Computed values

Q: What does r2SCAN+rVV10 give for RbLi(NH2)2 (#62)?
A: The rubidium 4p occupation number per atom is 6.0, the mean energy of the filled rubidium 4p states measured from the valence band edge is -10.42 eV, the nitrogen 2p occupation number per atom is 4.5, the mean energy of the filled nitrogen 2p states measured from the valence band edge is -2.52 eV, the hydrogen 1s occupation number per atom is 0.4 and the mean energy of the filled hydrogen 1s states measured from the valence band edge is -5.60 eV.

Task: estimate the r²SCAN result for half-Heusler ScNiSb.
Answer: scandium 3d occupation number per atom 2.0, mean energy of the filled scandium 3d states measured from the valence band edge -2.37 eV, nickel 3d occupation number per atom 8.9, mean energy of the filled nickel 3d states measured from the valence band edge -2.18 eV, antimony 5s occupation number per atom 1.6 and mean energy of the filled antimony 5s states measured from the valence band edge -10.25 eV

Task: estimate the r2SCAN+rVV10 result for Tl$_{2}$UGeSe$_{4}$ (P2/m, no. 10).
Answer: thallium 6s occupation number per atom 1.9, mean energy of the filled thallium 6s states measured from the valence band edge -5.02 eV, thallium 6p occupation number per atom 1.0, uranium 6d occupation number per atom 2.4, uranium 5f occupation number per atom 2.9 and mean energy of the filled uranium 5f states measured from the valence band edge -0.86 eV

Task: estimate the r²SCAN result for VPd$_{14}$Zn (P4/mmm, no. 123).
Answer: vanadium 3d occupation number per atom 3.6, barycentre of the filled part of the V 3d band referenced to the Fermi energy -2.10 eV, palladium 4d occupation number per atom 9.3, barycentre of the filled part of the Pd 4d band referenced to the Fermi energy -2.67 eV, zinc 3d occupation number per atom 10 and barycentre of the filled part of the Zn 3d band referenced to the Fermi energy -7.00 eV

Task: estimate the r²SCAN result for Sr$_{2}$PdCu$_{3}$Ga$_{4}$ (P-4m2, no. 115).
Answer: palladium 4d occupation number per atom 9.3, barycentre of the filled part of the Pd 4d band referenced to the Fermi energy -3.40 eV, copper 3d occupation number per atom 9.7, barycentre of the filled part of the Cu 3d band referenced to the Fermi energy -3.18 eV, gallium 4s occupation number per atom 1.4 and barycentre of the filled part of the Ga 4s band referenced to the Fermi energy -6.20 eV

Task: estimate the r²SCAN result for Y$_{3}$RhPt$_{2}$Zn$_{2}$Sn (Amm2, no. 38).
Answer: zinc 3d occupation number per atom 10, barycentre of the filled part of the Zn 3d band referenced to the Fermi energy -7.16 eV, tin 5s occupation number per atom 1.4, barycentre of the filled part of the Sn 5s band referenced to the Fermi energy -7.95 eV, tin 5p occupation number per atom 2.9 and barycentre of the filled part of the Sn 5p band referenced to the Fermi energy -3.12 eV

Q: What does r²SCAN give for La$_{3}$IrSn$_{3}$ (C2/m, no. 12)?
A: The tin 5s occupation number per atom is 1.4, the barycentre of the filled part of the Sn 5s band referenced to the Fermi energy is -7.43 eV, the tin 5p occupation number per atom is 2.7 and the barycentre of the filled part of the Sn 5p band referenced to the Fermi energy is -2.27 eV.

Task: estimate the r²SCAN result for La$_{3}$CoGa (C2/m, no. 12).
Answer: gallium 4s occupation number per atom 1.2, barycentre of the filled part of the Ga 4s band referenced to the Fermi energy -5.95 eV, gallium 4p occupation number per atom 2.1 and barycentre of the filled part of the Ga 4p band referenced to the Fermi energy -1.56 eV

Q: What does r²SCAN give for Zr3Fe8Cu (R3m)?
A: The zirconium 4d occupation number per atom is 3.2, the barycentre of the filled part of the Zr 4d band referenced to the Fermi energy is -2.37 eV, the iron 3d occupation number per atom is 6.8, the barycentre of the filled part of the Fe 3d band referenced to the Fermi energy is -2.43 eV, the copper 3d occupation number per atom is 9.7 and the barycentre of the filled part of the Cu 3d band referenced to the Fermi energy is -2.90 eV.

Task: estimate the r2SCAN+rVV10 result for ZnGa$_{2}$Br$_{8}$ (C2/m, no. 12).
Answer: zinc 3d occupation number per atom 10, mean energy of the filled zinc 3d states measured from the valence band edge -5.74 eV, gallium 4s occupation number per atom 1.0, mean energy of the filled gallium 4s states measured from the valence band edge -7.18 eV, gallium 4p occupation number per atom 1.6 and bromine 4p occupation number per atom 5.3

Q: What does r²SCAN give for Rh$_{3}$Se$_{4}$ (P-1, no. 2)?
A: The rhodium 4d occupation number per atom is 8.1, the barycentre of the filled part of the Rh 4d band referenced to the Fermi energy is -2.98 eV, the selenium 4p occupation number per atom is 4.2 and the barycentre of the filled part of the Se 4p band referenced to the Fermi energy is -4.48 eV.

Task: estimate the r²SCAN result for anti-ThCr2Si2-type Er$_{2}$BiO$_{2}$.
Answer: erbium 5d occupation number per atom 1.4, barycentre of the filled part of the Er 5d band referenced to the Fermi energy -4.75 eV, bismuth 6s occupation number per atom 1.8, barycentre of the filled part of the Bi 6s band referenced to the Fermi energy -10.76 eV, bismuth 6p occupation number per atom 3.7 and barycentre of the filled part of the Bi 6p band referenced to the Fermi energy -2.14 eV

Task: estimate the r²SCAN result for Y$_{2}$CuAu$_{4}$Al$_{3}$ (P-4m2, no. 115).
Answer: aluminum 3p occupation number per atom 2.6 and barycentre of the filled part of the Al 3p band referenced to the Fermi energy -3.24 eV

Q: What does r2SCAN+rVV10 give for Cs$_{3}$LiU$_{2}$S$_{6}$ (C2/m, no. 12)?
A: The cesium 5p occupation number per atom is 5.9, the barycentre of the filled part of the Cs 5p band referenced to the Fermi energy is -9.74 eV, the uranium 6d occupation number per atom is 2.4, the uranium 5f occupation number per atom is 2.9, the barycentre of the filled part of the U 5f band referenced to the Fermi energy is -1.18 eV and the sulfur 3p occupation number per atom is 4.7.

Task: estimate the r²SCAN result for Ra$_{2}$Fe$_{2}$OSe$_{2}$F$_{2}$ (I4/mmm, no. 139).
Answer: iron 3d occupation number per atom 6.3, mean energy of the filled iron 3d states measured from the valence band edge -3.03 eV, oxygen 2p occupation number per atom 5.2, mean energy of the filled oxygen 2p states measured from the valence band edge -4.47 eV, selenium 4p occupation number per atom 5.2 and mean energy of the filled selenium 4p states measured from the valence band edge -2.85 eV

Task: estimate the r²SCAN result for Ra2AlAmO5 (P21).
Answer: aluminum 3p occupation number per atom 0.7, mean energy of the filled aluminum 3p states measured from the valence band edge -4.93 eV, americium 6d occupation number per atom 1.3, mean energy of the filled americium 6d states measured from the valence band edge -4.53 eV, americium 5f occupation number per atom 6.3 and mean energy of the filled americium 5f states measured from the valence band edge -0.73 eV

Task: estimate the r²SCAN result for Ti$_{5}$Pd$_{6}$Sn (Immm, no. 71).
Answer: tin 5p occupation number per atom 3.0 and barycentre of the filled part of the Sn 5p band referenced to the Fermi energy -3.73 eV

Q: What does r²SCAN give for Sr$_{2}$Tc$_{2}$Ge$_{2}$N (C2/m, no. 12)?
A: The nitrogen 2p occupation number per atom is 4.1 and the barycentre of the filled part of the N 2p band referenced to the Fermi energy is -5.05 eV.

Task: estimate the r²SCAN result for Ti2InC (R-3m).
Answer: titanium 3d occupation number per atom 2.8, barycentre of the filled part of the Ti 3d band referenced to the Fermi energy -2.33 eV, indium 5s occupation number per atom 1.2, barycentre of the filled part of the In 5s band referenced to the Fermi energy -5.58 eV, indium 5p occupation number per atom 2.4 and barycentre of the filled part of the In 5p band referenced to the Fermi energy -2.91 eV

Task: estimate the r²SCAN result for K3Cm(PO4)2 (P21/m).
Answer: phosphorus 3p occupation number per atom 1.1, mean energy of the filled phosphorus 3p states measured from the valence band edge -5.03 eV, oxygen 2p occupation number per atom 5.0 and mean energy of the filled oxygen 2p states measured from the valence band edge -2.69 eV

Q: What does r2SCAN+rVV10 give for Ag$_{2}$SnTe$_{3}$ (Fdd2, no. 43)?
A: The silver 4d occupation number per atom is 9.9, the barycentre of the filled part of the Ag 4d band referenced to the Fermi energy is -4.20 eV, the tin 5s occupation number per atom is 1.4, the barycentre of the filled part of the Sn 5s band referenced to the Fermi energy is -8.41 eV, the tin 5p occupation number per atom is 2.2 and the tellurium 5s occupation number per atom is 1.8.

Task: estimate the r²SCAN result for Gd$_{2}$YMg$_{3}$AgAu$_{2}$ (Amm2, no. 38).
Answer: silver 4d occupation number per atom 9.8, barycentre of the filled part of the Ag 4d band referenced to the Fermi energy -5.45 eV, gold 5d occupation number per atom 9.6 and barycentre of the filled part of the Au 5d band referenced to the Fermi energy -5.11 eV

Q: What does r2SCAN+rVV10 give for Zr3Bi2 (Pnma)?
A: The zirconium 4d occupation number per atom is 3.2, the barycentre of the filled part of the Zr 4d band referenced to the Fermi energy is -1.81 eV, the bismuth 6s occupation number per atom is 1.6, the barycentre of the filled part of the Bi 6s band referenced to the Fermi energy is -11.62 eV, the bismuth 6p occupation number per atom is 3.6 and the barycentre of the filled part of the Bi 6p band referenced to the Fermi energy is -3.32 eV.

Q: What does r2SCAN+rVV10 give for C$_{38}$H$_{34}$N$_{6}$O$_{2}$ (P-1, no. 2)?
A: The carbon 2p occupation number per atom is 2.7, the mean energy of the filled carbon 2p states measured from the valence band edge is -6.02 eV, the hydrogen 1s occupation number per atom is 0.6, the mean energy of the filled hydrogen 1s states measured from the valence band edge is -6.82 eV, the oxygen 2p occupation number per atom is 4.6 and the mean energy of the filled oxygen 2p states measured from the valence band edge is -4.65 eV.

Task: estimate the r²SCAN result for Zn3BeSe4 (P-43m).
Answer: zinc 3d occupation number per atom 10, mean energy of the filled zinc 3d states measured from the valence band edge -6.37 eV, selenium 4p occupation number per atom 5.0 and mean energy of the filled selenium 4p states measured from the valence band edge -2.53 eV

Task: estimate the r²SCAN result for YbSeO4 (Cmcm).
Answer: oxygen 2p occupation number per atom 4.7 and barycentre of the filled part of the O 2p band referenced to the Fermi energy -6.42 eV

Task: estimate the r²SCAN result for CeRhGe (Pnma, no. 62).
Answer: cerium 5d occupation number per atom 2.3, barycentre of the filled part of the Ce 5d band referenced to the Fermi energy -2.59 eV, cerium 4f occupation number per atom 1.1, barycentre of the filled part of the Ce 4f band referenced to the Fermi energy -0.52 eV, rhodium 4d occupation number per atom 8.3 and barycentre of the filled part of the Rh 4d band referenced to the Fermi energy -2.63 eV

Task: estimate the r²SCAN result for NaLi$_{2}$Ba$_{3}$H$_{9}$ (P-3m1, no. 164).
Answer: barium 5p occupation number per atom 6.0, mean energy of the filled barium 5p states measured from the valence band edge -12.24 eV, hydrogen 1s occupation number per atom 1.6 and mean energy of the filled hydrogen 1s states measured from the valence band edge -1.69 eV

Task: estimate the r2SCAN+rVV10 result for BiIn$_{2}$GaI$_{6}$ (R3, no. 146).
Answer: gallium 4s occupation number per atom 1.9, mean energy of the filled gallium 4s states measured from the valence band edge -4.09 eV, gallium 4p occupation number per atom 1.2, iodine 5p occupation number per atom 5.2 and mean energy of the filled iodine 5p states measured from the valence band edge -2.56 eV

Task: estimate the r2SCAN+U+rVV10 result for Rb$_{2}$Mo$_{2}$O$_{5}$(C$_{2}$O$_{4}$)$_{2}$·2H$_{2}$O (P2$_{1}$/c, no. 14).
Answer: carbon 2p occupation number per atom 1.9, mean energy of the filled carbon 2p states measured from the valence band edge -6.16 eV, oxygen 2p occupation number per atom 4.7 and mean energy of the filled oxygen 2p states measured from the valence band edge -2.96 eV

Task: estimate the r2SCAN+rVV10 result for Sb$_{4}$Se$_{3}$SI$_{4}$ (Pm, no. 6).
Answer: antimony 5s occupation number per atom 1.9, mean energy of the filled antimony 5s states measured from the valence band edge -8.05 eV, antimony 5p occupation number per atom 2.5, selenium 4p occupation number per atom 4.4, mean energy of the filled selenium 4p states measured from the valence band edge -2.41 eV and sulfur 3p occupation number per atom 4.5

Task: estimate the r²SCAN result for LaSiAs$_{3}$ (Pbca, no. 61).
Answer: arsenic 4p occupation number per atom 3.6 and barycentre of the filled part of the As 4p band referenced to the Fermi energy -2.31 eV